Simulation summary

r2SCAN+rVV10 gives Ac4ThP5 [I4/m] a plasma frequency of 2.77 eV, a rms Fermi velocity of 6.16 ×10⁵ m/s, a resistivity times mean free path of 40.1 ×10⁻¹⁶ Ω m², a lowest plasma frequency of 2.68 eV, a highest plasma frequency of 2.93 eV and a resistivity times mean free path along best axis of 36.2 ×10⁻¹⁶ Ω m². r2SCAN meta-GGA gives FeB-type CuY [Pnma] a colour CIELAB (L*) of 78, a colour CIELAB (a*) of 0.00, a colour CIELAB (b*) of 7 and a colour CIELAB (C*) of 7. r2SCAN meta-GGA gives PbAl2GeO6 [C2/c] an electron density of states mass of 3.3 m_e, an effective density of conduction states at 300 K of 1.5e+20 per cm³, a distance to the next conduction band of 0.24 eV, a hole mass of 6.2 m_e, a hole density of states mass of 12 m_e and an effective density of valence states at 300 K of 9.8e+20 per cm³. r2SCAN meta-GGA gives TlMnSeF2 [P4/mmm] a reflectance (450 nm) of 51 %, a reflectance (550 nm) of 37 %, a reflectance (633 nm) of 30 % and a reflectance (650 nm) of 29 %. r2SCAN+U predicts that MoWCu2Sr4O12 [P4/m] has a mean Bader basin volume (Sr) of 15.8 Å³, a mean Bader basin volume (Cu) of 8.7 Å³, a mean Bader basin volume (W) of 8.3 Å³, a mean Bader basin volume (Mo) of 8.2 Å³ and a mean Bader basin volume (O) of 12.6 Å³. r2SCAN+rVV10 gives Rb2CaPbBi2 [Ibam] an energy of formation of -0.6 eV per atom. r2SCAN meta-GGA gives Zr3ScC2S2 [P3m1] an absorption of a small sphere in water (400 to 700 nm) of 18 μm²/μm³ and an absorption of a small sphere in water (700 to 1350 nm) of 6.9 μm²/μm³. r2SCAN+rVV10 predicts that Ca2LaInN [P4/mmm] has an elastic constant (C11) of 95.4 GPa, an elastic constant (C12) of 33.4 GPa, an elastic constant (C13) of 41.1 GPa, an elastic constant (C33) of 126 GPa, an elastic constant (C44) of 45.2 GPa and an elastic constant (C66) of 39.1 GPa.